r2SCAN ΔSCF on r2SCAN+rVV10 geometries predicts that a surface Ru atom (bonded to H, 6 Al and 4 Ru; level with the adsorbate-free surface's top heavy atom) beside reacted SiHCl3 (split into Cl2Si (on Ru), H (on Ru) and Cl (on Al and Ru)) on bare, unpassivated (110) RuAl (adsorption density 1.00 nm⁻²) (remark: its lab check passed, but had no case like this; its calibration, in a metal, may not carry over; other products may be lower) has a core-level Ru 3d5/2 binding energy (from the Fermi level, calibrated to one measured line) of 278.61 eV.
r2SCAN ΔSCF on r2SCAN+rVV10 geometries predicts that a surface Ru atom (bonded to O and 9 Ru, and to Ga of the adsorbate; 1.1 Å below the adsorbate-free surface's top heavy atom; one of 2 alike) beside reacted GaCl3 (split into ClGa (on Ru) and 2 × Cl (on Ru)) on Ru(0001), with a quarter layer of O in hcp hollows (2×2) (coverage 0.99 per nm²) (remark: its lab check passed, but had no case like this; other products may be lower) has a core-level Ru 3d5/2 binding energy (from the Fermi level, calibrated to one measured line) of 280.04 eV, a core-level Ru 3d5/2 binding-energy shift (relative to the substrate's own line) of 0.04 eV, an initial-state part of the Ru 3d5/2 shift (relative to the substrate's own line) of 0.09 eV and a final-state (screening) part of the Ru 3d5/2 shift (relative to the substrate's own line) of -0.05 eV.